* Mo1 S1 Te1, Re at the Mo position (8-fold site) in a sheet, site fraction 1/12: r2SCAN work function φ 4.23 eV
* Hf1 S1 Te1 in #10, nanosheet, 2L: BEEF-vdW work function φ 5.20 eV
* Al2 Hf6 N1(111) surface in #225, slab thickness = 10.0 Å: r2SCAN+SOC work function φ 4.25 eV
* SrSi2-type BaSi2(001) surface, slab thickness = 5.0 Å: LDA work function φ 3.20 eV
* Ag1 Fe1 Sc2(110) surface in #123, slab thickness = 4.4 Å: PBEsol (remark: doubtful) work function φ 3.09 eV
* D023 MgAg3(100) surface in #139, slab thickness = 6.1 Å: r2SCAN+rVV10 work function φ 4.17 eV
* Sc2CoAl4Ge2 in I4/mmm, (100) surface, 8.0 Å film: r2SCAN work function φ 4.22 eV
* Ag2 Al3(10-11) surface in #166, slab thickness = 7.6 Å: r2SCAN work function φ 4.30 eV
* Ag1 Ca1 La1 Y1(110) surface in #99, slab thickness = 7.7 Å: optB88-vdW work function φ 3.00 eV
* BaPd2InGe in P4/nmm, (100) surface, 4.5 Å film: PBEsol work function φ 3.19 eV
* Mg4 Sb1 Sn1(101) surface in #123, slab thickness = 11.8 Å: r2SCAN work function φ 2.72 eV
* Zr2Ni2GeSb in I-42d, (110) surface, 6.3 Å film: r2SCAN+rVV10 work function φ 4.20 eV
* C4 Mo1 Ti3(100) surface in #139, slab thickness = 4.3 Å: r2SCAN work function φ 3.60 eV
* La3CSb in P63/mmc, (10-10) surface, 18.1 Å film: r2SCAN+SOC work function φ 2.99 eV
* Ag1 Pt4(001) surface in #12, slab thickness = 6.0 Å: PBEsol work function φ 5.98 eV
* Mo2 Nb1 W1(100) surface in #71, slab thickness = 11.1 Å: MS-B86bl work function φ 3.89 eV